Simulation summary

Q: What does HSE06 on r²SCAN+rVV10 geometries give for a free-standing HfO2 slab (parent phase: monoclinic P21/c, orientation: (100), cation layers: 6) (H2O uptake: 2 per 27 Å² per face) (remark: not checked against measurements; sensitive to the arrangement of H)?
A: The magnitude of the difference between its faces' vacuum levels is 0.00 eV and the change in ionisation energy from the bare film (from the bulk band edge, mean of both faces) is -0.74 eV.

Task: estimate the LDA on r²SCAN+rVV10 geometries result for a free-standing ZrO2 slab (parent phase: monoclinic P21/c, orientation: (010), cation layers: 6) (NH3 uptake: 1 per 27 Å² per face) (remark: not checked against measurements; sensitive to the arrangement of H).
Answer: magnitude of the difference between its faces' vacuum levels 0.00 eV